Calculated properties

mTASK predicts that a (001) slab of SrMg2Ag [Cmcm] (4.2 Å thick) has a D(E) averaged from about 0.2 eV below to about 0.2 eV above E_F of 0.543 states/eV per atom.
DFT (PBEsol) gives a (11-20) slab of Ti4CuGaN2 [P-6m2] (7.4 Å thick) a D(E) averaged from about 0.2 eV below to about 0.2 eV above E_F of 0.654 states/eV per atom.
DFT-LDA predicts that a (10-10) slab of kotulskite (palladium monotelluride) [P63/mmc] (3.6 Å thick) has a D(E) averaged from about 0.2 eV below to about 0.2 eV above E_F of 0.600 states/eV per atom.
DFT (PBEsol) gives a (010) slab of NiIn2 [Fddd] (4.7 Å thick) a D(E) averaged from about 0.2 eV below to about 0.2 eV above E_F of 0.720 states/eV per atom.
DFT (PBEsol) gives a (001) slab of Mg2LaPd [Cmcm] (12.4 Å thick) a D(E) averaged from about 0.2 eV below to about 0.2 eV above E_F of 0.511 states/eV per atom.
BEEF-vdW predicts that a (010) slab of Y6PdCu5 [Cmmm] (7.3 Å thick) has a D(E) averaged from about 0.2 eV below to about 0.2 eV above E_F of 0.959 states/eV per atom.
DFT (r2SCAN) predicts that a (100) slab of Ta5Pt [C2/m] (19.3 Å thick) has a D(E) averaged from about 0.2 eV below to about 0.2 eV above E_F of 0.819 states/eV per atom.
r2SCAN+rVV10+SOC predicts that a (001) slab of BaIr4Ge6 [I-42m] (9.0 Å thick) has a D(E) averaged from about 0.2 eV below to about 0.2 eV above E_F of 0.404 states/eV per atom.
DFT (r2SCAN) predicts that a (110) slab of Fe3Co2Pd [P4/mmm] (3.8 Å thick) has a D(E) averaged from about 0.2 eV below to about 0.2 eV above E_F of 0.495 states/eV per atom, a spin polarization ratio near the Fermi energy of -48.57 % and a highest spin magnetic moment among all atomic sites of 3.251 Bohr magnetons.
HSE12s predicts that a (110) slab of TiIrPdCu [F-43m] (10.7 Å thick) has a D(E) averaged from about 0.2 eV below to about 0.2 eV above E_F of 0.333 states/eV per atom.
HISS predicts that a (0001) slab of Ta3Te4 [P63/m] (7.1 Å thick) has a D(E) averaged from about 0.2 eV below to about 0.2 eV above E_F of 0.310 states/eV per atom.
DFT (PBEsol) gives a (110) slab of NbPd [P4/mmm] (7.9 Å thick) a D(E) averaged from about 0.2 eV below to about 0.2 eV above E_F of 1.119 states/eV per atom.
DFT (PBEsol) gives Mg2LaZn2Sn2 [R-3m] a D(E) averaged from about 0.2 eV below to about 0.2 eV above E_F of 0.285 states/eV per atom.
DFT (r2SCAN) gives Mn6CN2 [P-31m] a D(E) averaged from about 0.2 eV below to about 0.2 eV above E_F of 0.533 states/eV per atom, a spin polarization ratio near the Fermi energy of -17.81 % and a highest spin magnetic moment among all atomic sites of 2.538 Bohr magnetons.
hybrid DFT (HSE06) predicts that the (010) surface of Mg3Ga2Al [Ibam] (14.2 Å film) (remark: doubtful) has a D(E) averaged from about 0.2 eV below to about 0.2 eV above E_F of 0.262 states/eV per atom.
HISS+SOC predicts that Co2NiTe6 [P-31m] (remark: doubtful: the k-mesh, or the interpolation on it, may be too coarse) has a D(E) averaged from about 0.2 eV below to about 0.2 eV above E_F of 0.279 states/eV per atom.
r2SCAN+SOC gives a (110) slab of ScHfP2 [I41/amd] (7.4 Å thick) a D(E) averaged from about 0.2 eV below to about 0.2 eV above E_F of 0.476 states/eV per atom.
hybrid DFT (HSE06) predicts that a (10-10) slab of GdNiAl [P-62m] (11.8 Å thick) has a D(E) averaged from about 0.2 eV below to about 0.2 eV above E_F of 0.534 states/eV per atom, a spin polarization ratio near the Fermi energy of 20.14 % and a highest spin magnetic moment among all atomic sites of 7.249 Bohr magnetons.
DFT (PBEsol) gives a (11-20) slab of HfZrPd4In2 [P-6m2] (4.5 Å thick) a D(E) averaged from about 0.2 eV below to about 0.2 eV above E_F of 0.744 states/eV per atom.
HISS gives a (10-10) slab of Ti3Cu4Si2 [P-62m] (10.5 Å thick) a D(E) averaged from about 0.2 eV below to about 0.2 eV above E_F of 0.350 states/eV per atom.
DFT (r2SCAN) gives a (110) slab of Li2CaGe [Fm-3m] (13.9 Å thick) a D(E) averaged from about 0.2 eV below to about 0.2 eV above E_F of 0.073 states/eV per atom.
DFT (PBEsol) predicts that the (110) surface of ZrAg2In [P4mm] (9.0 Å film) has a D(E) averaged from about 0.2 eV below to about 0.2 eV above E_F of 0.777 states/eV per atom.
hybrid DFT (HSE06) predicts that the (10-10) surface of Fe6Ge2P [P-62m] (10.9 Å film) has a D(E) averaged from about 0.2 eV below to about 0.2 eV above E_F of 0.288 states/eV per atom, a spin polarization ratio near the Fermi energy of 1.97 % and a highest spin magnetic moment among all atomic sites of 3.099 Bohr magnetons.
DFT (r2SCAN) predicts that the (001) surface of Ba8AuIn2 [C2/m] (22.7 Å film) has a D(E) averaged from about 0.2 eV below to about 0.2 eV above E_F of 1.005 states/eV per atom.
r2SCAN+SOC predicts that a (100) slab of La2Sc2Sb2P [I4/mmm] (4.8 Å thick) has a D(E) averaged from about 0.2 eV below to about 0.2 eV above E_F of 1.164 states/eV per atom.
hybrid DFT (HSE06) predicts that a (010) slab of Ba3Ge4 [Immm] (12.4 Å thick) has a D(E) averaged from about 0.2 eV below to about 0.2 eV above E_F of 0.358 states/eV per atom.
DFT (PBEsol) gives a two-dimensional structure of Ta2CrS6 [C2/m] (1-layer slab) a D(E) averaged from about 0.2 eV below to about 0.2 eV above E_F of 0.283 states/eV per atom, a spin polarization ratio near the Fermi energy of -47.50 % and a highest spin magnetic moment among all atomic sites of 2.853 Bohr magnetons.
DFT-LDA gives a (11-20) surface slab of SrRh2Zn (slab thickness of about 11 Å, indexed in the ordered cell, Rh atoms nearest the surface replaced with Ru) a D(E) averaged from about 0.2 eV below to about 0.2 eV above E_F of 1.161 states/eV per atom.
rVV10 gives LaRh2P2 [P4/nmm] a D(E) averaged from about 0.2 eV below to about 0.2 eV above E_F of 0.596 states/eV per atom.
DFT (r2SCAN) gives the (110) surface of TiTaIr2 [P4/mmm] (4.1 Å film) a D(E) averaged from about 0.2 eV below to about 0.2 eV above E_F of 0.996 states/eV per atom.
DFT (r2SCAN) gives a (110) slab of Sr2Zn3 [Cmce] (7.4 Å thick) a D(E) averaged from about 0.2 eV below to about 0.2 eV above E_F of 0.628 states/eV per atom.
r2SCAN+SOC gives the (010) surface of V5Ir [Cmmm] (12.5 Å film) a D(E) averaged from about 0.2 eV below to about 0.2 eV above E_F of 0.973 states/eV per atom.